Substitutional Y on the Ba site in tetragonal barium molybdate(VI) (in the growth that favours it most) was studied in r2SCAN with HSE06 band edges (remark: further charges may be stable), where its formation energy with Fermi level at valence band top (charge +1) equals -3.24 eV and its formation energy with Fermi level at valence band top (charge 0) equals 1.03 eV.
Within r2SCAN with HSE06 band edges, substitutional Co on the Zn site in zinc molybdenum oxide (ZnMo2O7) (space group No. 4) (in the growth that favours it most) is found to have a formation energy with Fermi level at valence band top (charge 0) of 0.16 eV.